Within AM05, barium zirconium titanium oxide (Ba$_{2}$ZrTiO$_{6}$) (space group Pmm2, orthorhombic) (-1.5% biaxial strain in the (001) plane) is found to have an average electron effective mass of 0.67 m₀.
Within DFT (r2SCAN), PbSi5N8 (space group R-3m) is found to have a heat of formation of -0.48 eV per atom.
the Fe-Co-Pt compound FeCo$_{2}$Pt (space group Pmmm, orthorhombic) was studied in DFT (PBEsol), where its near-Fermi-level density of states (DOS, window half-width ≈ 0.2 eV) equals 1.005 states/eV per atom, its average Fermi velocity equals 2.931 10⁵ m/s, its spin polarisation in the vicinity of the Fermi level equals -51.89 % and its maximum spin magnetic moment on a single atom equals 2.624 Bohr magnetons.
Ge2SSe (space group Pmn21) was studied in rev-vdW-DF2, where its heat of formation equals -0.31 eV per atom.